Simulation summary

[CCSD(T)//ωB97X-D3(BJ)] gas-phase dissociation MeSO3H → CH3SO2 + OH, parent molecule: methanesulfonic acid (remark: not checked against measurements): dissociation energy at 0 K = 3.79 eV
[CCSD(T)//ωB97X-D3(BJ)] gas-phase dissociation AlMe2I → AlMe2 + I (remark: not checked against measurements): dissociation energy at 0 K = 3.74 eV
[CCSD(T)//ωB97X-D3(BJ)] the gas-phase dissociation GeMe(SiH3) → GeMe + SiH3 (remark: not checked against measurements): dissociation energy at 0 K = 2.39 eV
[ωB97M-V//ωB97X-D3(BJ)] the gas-phase dissociation MoCl4(OMe) → MoCl3(OMe) + Cl (remark: not checked against measurements): dissociation energy at 0 K = 2.23 eV
[r²SCAN-D4//ωB97X-D3(BJ)] the gas-phase dissociation BMe2(OAc) → BMe2 + OAc (remark: not checked against measurements): dissociation energy at 0 K = 5.22 eV
[ωB97M-V//ωB97X-D3(BJ)] reaction SiF₂(NH₃)(g) → SiF(NH₃)(g) + F(g) (remark: not checked against measurements): dissociation energy at 0 K = 6.55 eV
[r²SCAN-D4//ωB97X-D3(BJ)] gas-phase dissociation n-C3F7 → C2F4 + CF3, parent molecule: heptafluoropropyl radical (remark: not checked against measurements): dissociation energy at 0 K = 1.79 eV
[r²SCAN-D4//ωB97X-D3(BJ)] the gas-phase dissociation B(CH2Ph)Cl2 → B(CH2Ph)Cl + Cl (remark: not checked against measurements): dissociation energy at 0 K = 5.08 eV